DFT results

ScIn3N4 in Pm-3m | MS2 | Debye temperature from elastic constants: 544.5 K